Computed values

We ran DD-PBE0 on HSE06 geometries on Na$_{i}$ in quartz (silicon dioxide) (P3$_2$21) (charge 0, spin 1/2, about C1 symmetry, nucleus: O with 2 Si at 1.60 to 1.71 Å and 1 Na at 2.34 Å, 1.71 Å from the atom with the most spin) (remark: this charge is never the stable one) and found that its isotropic ¹⁷O HFCC is -21.9 MHz, its A$_{dip}$(¹⁷O) (A∥ = A$_{iso}$ + 2A_dip) is -2.69 MHz, its quadrupolar coupling constant χ of oxygen-17 is -5.44 MHz and its N↑ − N↓ in the atom's Voronoi cell is 0.020 electrons.
When Mo$_{i}$ in m-hafnium dioxide (charge +2, spin 1, about Ci symmetry, nucleus: O with 4 Hf at 2.16 to 2.30 Å, 3.12 Å from the atom with the most spin, mean of 2 alike) is calculated with HSE06 (remark: the ground state is unsure), the isotropic ¹⁷O HFCC is -3.32 MHz, the A$_{dip}$(¹⁷O) (A∥ = A$_{iso}$ + 2A_dip) is -1.55 MHz, the quadrupolar coupling constant χ of oxygen-17 is -0.80 MHz, the electric field gradient asymmetry parameter is 0.86, the N↑ − N↓ in the atom's Voronoi cell is 0.022 electrons and the local s-channel spin population (PAW-sphere projection) is 0.001 electrons.
When Ga on Hf's site in HfZrO4 (Pc) (polar orthorhombic phase, Hf and Zr in alternate (001) planes, charge +1, spin 1, about C1 symmetry, nucleus: O with 1 Hf at 2.02 Å, 1 Zr at 2.12 Å and 1 O at 2.26 Å, 2.86 Å from the atom with the most spin) is calculated with HSE06 (remark: a lower, rearranged state exists), the isotropic ¹⁷O HFCC is -22.0 MHz, the A$_{dip}$(¹⁷O) (A∥ = A$_{iso}$ + 2A_dip) is -47.0 MHz, the quadrupolar coupling constant χ of oxygen-17 is -10.2 MHz, the electric field gradient asymmetry parameter is 0.30, the N↑ − N↓ in the atom's Voronoi cell is 0.593 electrons and the local s-channel spin population (PAW-sphere projection) is 0.010 electrons.
We ran PBEsol on HSE06 geometries on Mg$_{Ga}$ in β-gallia (C2/m) (charge 0, spin 1/2, on the Ga site with 6 O at a mean 2.00 Å, about C1 symmetry, nucleus: O with 3 Ga at 1.84 to 1.96 Å, 3.05 Å from the atom with the most spin) and found that its isotropic ¹⁷O HFCC is -3.88 MHz, its A$_{dip}$(¹⁷O) (A∥ = A$_{iso}$ + 2A_dip) is -7.15 MHz, its quadrupolar coupling constant χ of oxygen-17 is 4.25 MHz and its N↑ − N↓ in the atom's Voronoi cell is 0.045 electrons.
We ran DD-PBE0 on HSE06 geometries on the v$_{Zn}$–Al$_{Zn}$ complex in zincite (zinc(II) oxide) (charge +1, spin 1, about Cs symmetry, nucleus: O with 4 Zn at 1.95 to 1.99 Å, 3.02 Å from the atom with the most spin, mean of 2 alike) and found that its isotropic ¹⁷O HFCC is -2.12 MHz, its A$_{dip}$(¹⁷O) (A∥ = A$_{iso}$ + 2A_dip) is -3.31 MHz, its quadrupolar coupling constant χ of oxygen-17 is -0.73 MHz and its N↑ − N↓ in the atom's Voronoi cell is 0.036 electrons.
We ran DD-PBE0 on HSE06 geometries on a vacancy of Al next to a vacancy of O in theta-Al2O3 (C2/m) (charge +1, spin 1, on the Al site with 4 O at a mean 1.77 Å and the O site with 3 Al at a mean 1.83 Å, about C1 symmetry, nucleus: O with 2 Al at 1.89 to 1.90 Å, with the most spin) and found that its isotropic ¹⁷O HFCC is -26.1 MHz, its A$_{dip}$(¹⁷O) (A∥ = A$_{iso}$ + 2A_dip) is -67.7 MHz, its quadrupolar coupling constant χ of oxygen-17 is -15.9 MHz and its N↑ − N↓ in the atom's Voronoi cell is 0.924 electrons.
When the H$_{i}$–H$_{i}$ complex in baddeleyite (zirconium oxide) (charge +1, spin 1/2, about C1 symmetry, nucleus: O with 4 Zr at 2.14 to 2.29 Å, 2.14 Å from the atom with the most spin) is calculated with r2SCAN on HSE06 geometries (remark: this charge is never the stable one; in a test radical the isotropic part was over 25% off the all-electron value), the isotropic ¹⁷O HFCC is -2.86 MHz and the A$_{dip}$(¹⁷O) (A∥ = A$_{iso}$ + 2A_dip) is -5.80 MHz.
We ran HSE06 on the H$_{i}$–v$_{In}$ complex in c-indium sesquioxide (charge -1, spin 1/2, on the In site with 6 O at a mean 2.19 Å, about C1 symmetry, nucleus: O with 3 In at 2.18 to 2.29 Å, with the most spin) (remark: this charge is never the stable one) and found that its isotropic ¹⁷O HFCC is -50.9 MHz, its A$_{dip}$(¹⁷O) (A∥ = A$_{iso}$ + 2A_dip) is -131 MHz, its quadrupolar coupling constant χ of oxygen-17 is -13.5 MHz, its electric field gradient asymmetry parameter is 0.07, its N↑ − N↓ in the atom's Voronoi cell is 0.901 electrons and its local s-channel spin population (PAW-sphere projection) is 0.013 electrons.